Simulation summary

With r2SCAN+rVV10, we obtain for a disordered solid solution of Cd₀.₅Mn₀.₅Se (space group P6₃mc, no. 186) a volume of 26.5 Å³/atom.

With r²SCAN, we obtain for a random alloy of V0.75Ti0.25B2 (space group P6/mmm) a volume of 7.9 Å³/atom.

With r2SCAN+rVV10, we obtain for MgRhF6 (space group C2/m) a volume of 12.0 Å³/atom.

With r2SCAN+rVV10, we obtain for a random alloy of Bi0.733As1.267Te3 (space group R-3m) a volume of 31.5 Å³/atom.